Computed values

We ran HSE06//r2SCAN+rVV10 on initially bare α-Al2O3(1-102), after replacing 8.2 O per nm² by S (1.22 nm² cell) (remark: a rebuilt layer, which a real surface needn't reach) and found that its change in vacuum level on surface modification, aligned to the potential in the slab interior is 2.24 eV.
When a rearranged form of hydroxylated tetragonal SrTiO3(001), SrO-ended, with OH that bridge two Sr and lattice OH, after replacing 5.0 OH per nm² by Cl (1.21 nm² cell) is calculated with rev-vdW-DF2//r2SCAN+rVV10 (remark: a rebuilt layer, which a real surface needn't reach), the change in vacuum level on surface modification, aligned to the potential in the slab interior is 1.69 eV.
When Ge(111) whose top Ge atoms each carry one H, after 7.2 O per nm² have adsorbed (1.25 nm² cell) is calculated with r2SCAN+rVV10 (remark: this method missed its lab check on level shifts), the change in vacuum level on surface modification, aligned to the potential in the slab interior is 0.51 eV.
When initially bare diamond(100), with symmetric dimers (2×1), after adsorbing 1.0 HF per nm² (1.01 nm² cell) is calculated with HSE06//r2SCAN+rVV10 (remark: r2SCAN+rVV10 missed its lab check on level shifts; r2SCAN+rVV10's magnetism here may be an artefact), the change in vacuum level on surface modification, aligned to the potential in the slab interior is -0.04 eV.
We ran HSE06//r2SCAN+rVV10 on GaN(0001), with NH2 on three in four of the top Ga atoms and NH3 on the rest, after replacing 8.6 NH2 per nm² by Cl (1.05 nm² cell) (remark: the polar slab has an unscreened field) and found that its change in vacuum level on surface modification, aligned to the potential in the slab interior is 1.95 eV.
We ran RPBE//r2SCAN+rVV10 on the clean (110) surface of rutile-phase GeO$_{2}$ following HBr adsorption to a coverage of 8.4 molecules/nm² (1.07 nm² cell) (remark: a rebuilt layer, which a real surface needn't reach; sensitive to the slab's thickness) and found that its change in vacuum level on surface modification, aligned to the potential in the slab interior is -1.41 eV.
When β-Si$_{3}$N$_{4}$(10$\bar{1}$0) with 4.5 NH$_{2}$ and 4.5 NH per nm², after replacing 1.5 NH$_{2}$ per nm² by Cl (1.32 nm² cell) is calculated with r2SCAN+rVV10, the change in vacuum level on surface modification, aligned to the potential in the slab interior is 0.60 eV.
We ran rev-vdW-DF2//r2SCAN+rVV10 on the clean (110) surface of rutile-phase TiO$_{2}$ following HBr adsorption to a coverage of 7.8 molecules/nm² (1.15 nm² cell) (remark: a rebuilt layer, which a real surface needn't reach; sensitive to the slab's thickness) and found that its change in vacuum level on surface modification, aligned to the potential in the slab interior is 1.19 eV.